First-principles data

| compound | theory | remark | result |
|---|---|---|---|
| amorphous Ga0.9Zr0.1O1.55 on GaSb | dielectric-dependent PBE0 | a learned potential made the glass; this method failed its lab check | calculated electronic band gap of the insulating layer 4.924 eV |
| WC (10-10)/tetragonal ZrO2 (001) interface | r2SCAN+rVV10 | this method failed a lab check: work of separation | work per unit area to separate the interface into two free surfaces 1.16 J m⁻² |
| Pnma YScO3(001) on Pnma Sb2S3(100) | r2SCAN+rVV10 with HSE06 band edges | - | band offset VBM(YScO3) − VBM(Sb2S3) -1.44 eV; band offset CBM(YScO3) − CBM(Sb2S3) 3.08 eV |
| CuInTe2 (110)/GaSb (110) junction | r2SCAN+rVV10 with dielectric-dependent hybrid r2SCAN band edges | this method missed its lab check | band offset CBM(CuInTe2) − CBM(GaSb) -0.08 eV |
| VB–GaAs (001) interface | r2SCAN meta-GGA | - | energy per unit interface area 2.26 J m⁻² |
| Ta3AlC2 (0001)/LiB3O5 (100) interface | r2SCAN+rVV10 | this method failed a lab check: work of separation | work per unit area to separate the interface into two free surfaces 1.30 J m⁻² |
| interface between Zn0.3Mg0.7O and GaN | r2SCAN meta-GGA | a learned potential made the glass | density of the dielectric 3.745 g/cm³; optical permittivity of the dielectric 3.266 |
| 1L ZrSe2 in contact with Au (111) | r2SCAN+rVV10 | - | unrelaxed interfacial cleavage energy 0.643 J m⁻²; out-of-plane spacing between the 2D layer and the electrode 2.752 Å; work function Φ of the contact 5.266 eV; change in vacuum level upon adsorption of the 2D material -0.177 eV |